Q: What does PBEsol ΔSCF on r2SCAN+rVV10 geometries give for a surface Zr atom (bonded to 6 O and H; 1.3 Å below the adsorbate-free surface's top heavy atom) beside reacted B2H6 (rearranged) on monoclinic ZrO2(-111) hydroxylated to 4.5 bridged OH groups/nm² (adsorbed at an areal density of 0.75/nm²) (remark: its lab check passed, but had no case like this; other products may be lower; less sure for a transition metal in a compound)?
A: The EB(Zr 3d5/2) − EB(substrate Zr 3d5/2) is 0.37 eV.

Q: What does r2SCAN+rVV10 give for a free-standing (110) film of 6 cation layers cut from rutile (P42/mnm) GeO2 (bare) (remark: not checked against measurements)?
A: The surface stress σs parallel to the 2.88 Å side of the cell (+ tensile, − compressive) is 4.53 N/m, the in-plane surface stress normal to the 2.88 Å lattice vector (positive = tensile) is -1.56 N/m and the absolute value of the shear surface stress τxy with x parallel to the 2.88 Å lattice vector is 0.00 N/m.

Task: estimate the B2GP-PLYP-D3(BJ)//ωB97X-D3(BJ) result for the gas-phase dissociation PtO2 → PtO + O (remark: not checked against measurements).
Answer: dissociation energy at 0 K 5.37 eV

Q: What does HSE06//r2SCAN+rVV10 give for initially bare diamond(100), with symmetric dimers (2×1), after adsorbing 4.0 F per nm² (1.01 nm² cell) (remark: r2SCAN+rVV10 missed its lab check on level shifts; r2SCAN+rVV10's magnetism here may be an artefact)?
A: The energy of the slab's highest occupied electronic state, with the vacuum level at zero is -7.02 eV and the LUMO level of the slab relative to vacuum is -4.16 eV.